First-principles data

PET-OMat-S+D3(BJ) (machine-learned potential) gives GaNbO4 (I-4m2) a K0 of 170 GPa.